Simulation summary

Crystal & Symmetry & Theory & Mass per unit volume [g/cm3] & Signed distance to the hull of all other phases (positive above) [meV/atom] & Cohesive energy [eV/atom] & Density of states at the Fermi energy [per eV per atom] \\
\hline
ReW2BaN6 & Amm2, orthorhombic & r2SCAN & 8.79 & 197 & 5.84 & 0.66 \\